Simulation summary

At the HSE level, Ba2AgP [R3m] shows a calculated least direct gap of 1.43 eV and a calculated band gap with spin-orbit coupling of 1.17 eV. According to r²SCAN, Sc2Ru3Zn [R-3m, no. 166] has a volume of 16 Å³ per atom. At the r²SCAN level, Hf2SnP [R3m] shows an absorption of a small sphere in water (400 to 700 nm) of 13 μm²/μm³ and an absorption of a small sphere in water (700 to 1350 nm) of 6.5 μm²/μm³. According to r²SCAN+U, Cs2SrCoF6 [Fm-3m] has a site moments (Co) of 2.67 μB. At the r²SCAN level, Eu2VO4(CO3) [P-1] shows a resistivity times mean free path along worst axis of 195 ×10⁻¹⁶ Ω m² and a spin polarisation of current of 100 %. At the r²SCAN+rVV10 level, K7O2I2Br [I4/mmm, no. 139] shows a field gradient Vzz (O) of 0.21 ×10²¹ V/m², a field gradient's asymmetry (O) of 0.00, a quadrupole coupling size (O) of 0.128 MHz, a highest NQR line (O) of 0.039 MHz, a field gradient Vzz (I) of -0.90 ×10²¹ V/m² and a field gradient's asymmetry (I) of 0.00. According to r²SCAN+rVV10 shifted to the HSE06 gap, trigonal Se [P3121] has a refractive index at long wavelengths of 3.21, an electronic permittivity of 10.3, a refractive index at 589 nm of 4.14, a birefringence at long wavelengths of 0.621, a birefringence at 589 nm of 1.095 and an onset of direct absorption at 1 per μm of 1.73 eV. When it is measured, the refractive index is 2.737 (trigonal, class 32, single crystal, at 1150 nm, in the basal plane), the electronic permittivity is 10.6 (along c, crystalline, infrared) and the size of the birefringence is 1.04 (trigonal). At the r²SCAN level, TiIrIn [C2/m] shows an electrons per atom (filled shells, Ti 3d) of 2.8, a band centre from the Fermi level (filled shells, Ti 3d) of -2.60 eV, an electrons per atom (filled shells, Ir 5d) of 8.0, a band centre from the Fermi level (filled shells, Ir 5d) of -3.21 eV, an electrons per atom (filled shells, In 5s) of 1.2 and a band centre from the Fermi level (filled shells, In 5s) of -5.59 eV. According to r²SCAN+U, Li2SrUCl8 [Cmmm, no. 65] has an energy above hull of 52 meV/atom and a density of 3.12 g/cm³. According to r²SCAN, Rh3Zn [C2/m] has a permittivity at 633 nm (ε1) of -16 and a permittivity at 633 nm (ε2) of 29. At the r²SCAN+rVV10 level, Pt2TeSe [R3m, no. 160] shows a mean Bader charge (Pt) of -0.21 e, a mean Bader charge (Te) of 0.46 e and a mean Bader charge (Se) of -0.04 e. At the r²SCAN level, Ca3Ce2TiAs6 [C2/m, no. 12] shows a calculated least direct gap of 0.62 eV.